Q: What does a mean-field microkinetic model on optB88-vdW//rev-vdW-DF2 (worse than guessing on published processes) give for thermal ALD of tungsten films on W(110) from WCl6, with SiH4 as the second reactant (doses: 10 Pa for 2 s then 100 Pa for 10 s, with 5 s purges) (remark: this model missed its lab check; some by-products' volatility is assumed; no growth of W; that may be false, as this functional puts deposition too far uphill; the outcome rests on a by-product's vapour pressure, which is very unsure)?
A: The net growth per cycle (GPC) of W at 100 °C is 0.00 atoms/nm².